Simulation summary

formula; space group; case; method; result; measured
potassium magnesium arsenide (KMgAs); P4/nmm; -; r²SCAN+rVV10; "calculated density 2.91 g cm⁻³; formation energy ΔEcp relative to the most competing phases -125 meV atom⁻¹; E_coh 2.79 eV per atom"; -
lithium cadmium tin telluride (Li₂CdSnTe₄); I4̄; -; r²SCAN+rVV10; "calculated density 4.80 g cm⁻³; formation energy ΔEcp relative to the most competing phases 2 meV atom⁻¹; E_coh 2.90 eV per atom"; -
Sc₃SiSe₂; C2/c; -; r²SCAN+rVV10; "calculated density 4.38 g cm⁻³; formation energy ΔEcp relative to the most competing phases -2 meV atom⁻¹; E_coh 5.38 eV per atom; N(EF) 0.31 per eV per atom"; -
Ag16Hg8PtGe7O32; P1; -; r²SCAN; "calculated density 8.02 g cm⁻³; formation energy ΔEcp relative to the most competing phases 92 meV atom⁻¹; E_coh 3.41 eV per atom"; -
lanthanum scandium oxide (La₃ScO₆); Ia3̄; -; r²SCAN; "calculated density 5.57 g cm⁻³; E_coh 6.92 eV per atom"; -
hafnium boride (Hf₃B₄); Immm; -; r²SCAN+rVV10; "calculated density 11.91 g cm⁻³; formation energy ΔEcp relative to the most competing phases 7 meV atom⁻¹; E_coh 7.40 eV per atom; N(EF) 0.24 per eV per atom"; -
magnesium cadmium sulfide (MgCdS₂); P4̄m2; -; r²SCAN+rVV10; "calculated density 3.52 g cm⁻³; formation energy ΔEcp relative to the most competing phases 31 meV atom⁻¹; E_coh 3.54 eV per atom"; -
Sc-Zr-Ru compound ScZrRu₂; Fm3̄m; -; r²SCAN; "calculated density 8.39 g cm⁻³; formation energy ΔEcp relative to the most competing phases -10 meV atom⁻¹; E_coh 6.28 eV per atom; N(EF) 0.39 per eV per atom"; -
strontium bismuth selenide (Sr₂Bi₂Se₅); P3̄m1; -; vdW-DF-cx; "calculated density 6.26 g cm⁻³; formation energy ΔEcp relative to the most competing phases 31 meV atom⁻¹"; -
Ba3YO4; C2/m; -; r²SCAN; "calculated density 6.25 g cm⁻³; formation energy ΔEcp relative to the most competing phases 72 meV atom⁻¹; E_coh 5.58 eV per atom; N(EF) 0.23 per eV per atom"; -
CaCo₂AsN; Cmcm; -; r²SCAN+rVV10; "calculated density 6.10 g cm⁻³; formation energy ΔEcp relative to the most competing phases -53 meV atom⁻¹; E_coh 4.62 eV per atom; N(EF) 0.62 per eV per atom"; -
Zr-Cu compound Zr₄Cu₃; I4/mmm; treated as non-magnetic; r²SCAN; "calculated density 7.27 g cm⁻³; E_coh 5.02 eV per atom; N(EF) 1.329 per eV per atom"; -
Rh2VTe2; Pnma; -; r²SCAN+rVV10; "calculated density 8.42 g cm⁻³; formation energy ΔEcp relative to the most competing phases 121 meV atom⁻¹; E_coh 4.69 eV per atom; N(EF) 0.56 per eV per atom"; -
Hf2Ni3Cu4; C2/m; -; r²SCAN; "calculated density 11.17 g cm⁻³; formation energy ΔEcp relative to the most competing phases -9 meV atom⁻¹; E_coh 5.01 eV per atom; N(EF) 0.36 per eV per atom"; -
MnFe₇(AsO₄)₈; Pm; -; r²SCAN+U; "calculated density 4.33 g cm⁻³; formation energy ΔEcp relative to the most competing phases 21 meV atom⁻¹"; -
yttrium cobalt tungsten oxide (Y₁₆CoW₇O₄₈); P1; -; r²SCAN0; "calculated density 6.39 g cm⁻³; formation energy ΔEcp relative to the most competing phases 55 meV atom⁻¹"; -
vigezzite (CaNb₂O₆); -; -; r²SCAN; "calculated density 4.78 g cm⁻³; formation energy ΔEcp relative to the most competing phases -31 meV atom⁻¹; E_coh 6.68 eV per atom"; CaNb2O6 (Pbcn): density = 4.72 g/cm³
GaSiSe₃; R3̄; -; r²SCAN+rVV10; "calculated density 4.85 g cm⁻³; formation energy ΔEcp relative to the most competing phases 55 meV atom⁻¹; E_coh 3.71 eV per atom"; -
Sr3PbNiO6; R-3c; -; r²SCAN; "calculated density 6.72 g cm⁻³; formation energy ΔEcp relative to the most competing phases 0 meV atom⁻¹; E_coh 4.93 eV per atom"; -
ZnRhB4C16N16; C2/m; -; r²SCAN+rVV10; "calculated density 1.85 g cm⁻³; formation energy ΔEcp relative to the most competing phases 589 meV atom⁻¹; E_coh 5.87 eV per atom"; -
NaAg₂SbS₄; P3₂21; -; r²SCAN+rVV10; "calculated density 4.13 g cm⁻³; formation energy ΔEcp relative to the most competing phases 67 meV atom⁻¹; E_coh 3.20 eV per atom"; -
La23AgAl72; P-6m2; -; r²SCAN; "calculated density 4.07 g cm⁻³; formation energy ΔEcp relative to the most competing phases 31 meV atom⁻¹; E_coh 4.10 eV per atom; N(EF) 0.32 per eV per atom"; -
strontium gallium oxide (Sr₃Ga₂O₆); R3; -; r²SCAN; "calculated density 4.62 g cm⁻³; formation energy ΔEcp relative to the most competing phases 33 meV atom⁻¹; E_coh 5.19 eV per atom"; -
calcium palladium hafnium oxide (Ca₂₃PdHf₄O₃₂); Cmmm; -; r²SCAN; "calculated density 4.35 g cm⁻³; formation energy ΔEcp relative to the most competing phases 35 meV atom⁻¹; E_coh 6.05 eV per atom"; -